DFT (r2SCAN) predicts that a neutral vacancy on the zinc sublattice ($\mathrm{V_{Zn}}$) in ZnBe$_3$O$_4$ (I$\bar{4}$2m) (Zn-rich) has a formation energy of 5.99 eV.
r²SCAN+rVV10 predicts that a neutral F vacancy in SnF4 (I4/mmm) (site 4e at 0 0 0.25, F-rich) has a formation energy of 4.06 eV.
DFT (r2SCAN) gives a neutral vacancy on the titanium sublattice ($\mathrm{V_{Ti}}$) in ordered Ti$_2$Ga$_{2.5}$Al$_{0.5}$ (P4/m) (Ti-rich) a formation energy of 2.05 eV.
DFT (r2SCAN) predicts that a neutral Ca vacancy in Ca3MoO6 (R-3) (Ca-rich) has a formation energy of 9.51 eV.
DFT (r2SCAN) predicts that a neutral Y vacancy in rock-salt YSe (Fm-3m) (Y-rich) has a formation energy of 0.45 eV.
DFT (r2SCAN) gives a neutral vacancy on the oxygen sublattice ($\mathrm{v_{O}}$) in SrV$_2$O$_6$ (Pnma) (site 4c at 0.28 0.25 0.28, O-rich) a formation energy of 2.91 eV.
r²SCAN+rVV10 gives a neutral vacancy on the cadmium sublattice ($\mathrm{V_{Cd}}$) in Cd$_2$ZnSe$_2$S (Cmc2$_1$) (Cd-rich) a formation energy of 3.83 eV.
DFT (r2SCAN) predicts that a neutral vacancy on the selenium sublattice ($\mathrm{V_{Se}}$) in spinel CuCr$_2$Se$_4$ (Se-rich) has a formation energy of 2.14 eV.